DFT results

Task: estimate the r2SCAN+rVV10 result for the reaction Mo(CO)6 → Mo(CO)5* + CO* at a full inhibitor layer of iodoethane (bound by EtI → C2H5* + I*; 1.7 per nm²) on bare TiN(100) (1.78 nm² cell) (remark: the inhibitors move aside, over an unknown barrier).
Answer: reacting Mo-C distance at the transition state 2.49 Å, reacting Mo-Ti distance at the transition state 3.43 Å and reacting C-Ti distance at the transition state 2.45 Å